Calculated properties

Q: What does DFT (r2SCAN) give for N on O's site near the interface of amorphous SiO2 on amorphous InGaZnO4 (6.3 Å into the amorphous InGaZnO4 from interface 2) (remark: one site in one model; a metastable level in HSE06; the glass itself may hold the carrier; includes a wider rearrangement of the stack; an unsure charge correction; its depth differs with its charge; the same calculation in HSE06 missed its lab check)?
A: The (+5/+4) charge transition level above the VBM of amorphous InGaZnO4 is 0.79 eV and the (+4/+3) charge transition level above the VBM of amorphous InGaZnO4 is 0.81 eV.